DFT results

Within rev-vdW-DF2, a 2-atom Al cluster on bare rutile TiO2(110) (lowest form found, unreacted with the surface) (remark: the same calculation in r2SCAN+rVV10 missed its lab check; an atom lies within the surface; the lowest form lies wholly beneath the top layer; depends on the slab's thickness) is found to have an energy per metal atom referenced to the bulk phase of the metal of -1.18 eV and an energy released per atom on forming the adsorbed cluster from free gas-phase atoms (positive if exothermic) of 4.52 eV.
Within rev-vdW-DF2, Nb_5 cluster on the clean m-HfO2(-111) surface (lowest-energy isomer identified, without surface reaction) (remark: the same calculation in r2SCAN+rVV10 missed its lab check) is found to have an energy per metal atom referenced to the bulk phase of the metal of 1.92 eV and an energy cost of dividing into two surface-bound clusters with 3 and 2 atoms of 2.83 eV.
Within r2SCAN+rVV10, iron cluster (n = 5) on a bare GaN(10-10) substrate (lowest-energy isomer identified, without surface reaction) (remark: this method missed its lab check) is found to have an energy per metal atom referenced to the bulk phase of the metal of 1.30 eV, an energy released per atom on forming the adsorbed cluster from free gas-phase atoms (positive if exothermic) of 3.58 eV and an energy cost of dividing into two surface-bound clusters with 3 and 2 atoms of 1.65 eV.
a 5-atom Pd cluster on bare TaC(100) (lowest form found, unreacted with the surface) was studied in r2SCAN+rVV10 (remark: this method missed its lab check; this method wrongly makes the bulk metal magnetic), where its energy per metal atom referenced to the bulk phase of the metal equals 0.30 eV.
Within r2SCAN+rVV10, a 3-atom cobalt cluster adsorbed on the α-cristobalite SiO2(101) surface bearing 2.4 trimethylsiloxy and 2.4 OH groups per nm² (lowest-energy isomer identified, without surface reaction) (remark: this method missed its lab check; may include a change of the surface itself; an atom lies within the surface; rests on an intact structure that is metastable against reacting with the surface; the flat form isn't level; the reference is hcp Co, though this method puts fcc lower) is found to have an energy per metal atom referenced to the bulk phase of the metal of 2.86 eV.
Within GGA-PBEsol, a 6-atom Cu cluster on bare InP(110) (lowest form found, unreacted with the surface) (remark: the same calculation in r2SCAN+rVV10 missed its lab check; may include a change of the surface itself; an atom lies within the surface; rests on an intact structure that is metastable against reacting with the surface; the flat form isn't level) is found to have an energy per metal atom referenced to the bulk phase of the metal of 0.72 eV.